Mg2HfRh4Sn in P4/mmm by hybrid DFT (HSE06) => calculated band gap 0.00 eV
Fe2GaO2(BO3) in Pbam by hybrid DFT (HSE06) => calculated band gap 2.25 eV